compound, space group, case, functional, volume [Å³/atom]
Cd1 N2 Si1, "I-42d, tetragonal", under biaxial strain of -1.5% in the (001) plane, PET-OMAD-S (machine-learned potential), 11.6
C1 Hf1 N2 V2, "I4mm, tetragonal", -, GGA-PBEsol, 9.8